CHF3 adsorbed on bare InP(110), coverage 0.68 per nm², intact by ωB97M-V//r²SCAN+rVV10 (remark: the same calculation in r2SCAN+rVV10 missed its lab check) => adsorption energy (negative if bound) -0.37 eV
CH2 adsorbed on the α-cristobalite SiO2 (101) surface with 2.4 OSiMe3 nm⁻² and 2.4 OH nm⁻², associative (non-dissociative) adsorption at 0.61 nm⁻² by HSE06-D3//r²SCAN+rVV10 (remark: not checked against measurements; distant slab atoms move, so it may depend on the cell's size; one of several forms of this termination; at best metastable, as a reacted form is lower in r2SCAN+rVV10) => adsorption energy (negative if bound) -0.24 eV
RuO4 on I-precovered (4.1 I/nm²) Ru/Si-terminated CsCl-type RuSi(110), supercell area of 0.97 nm² by optB88-vdW//rev-vdW-DF2 (remark: the same calculation in rev-vdW-DF2 missed its lab check on clean surfaces; the surface itself rearranges; the layer rearranges into a higher form than its reference, and a lower one may exist) => adsorption energy E_ads (negative = bound) -4.15 eV, adsorption energy difference from the bare surface (positive if weaker) 1.10 eV
Ta(NtBu)(NEt2)3 adsorbed on a free monolayer of WS2, associative (non-dissociative) adsorption at 0.72 nm⁻² by ωB97M-V//r²SCAN+rVV10 (remark: not checked against measurements) => adsorption energy (negative if bound) -1.26 eV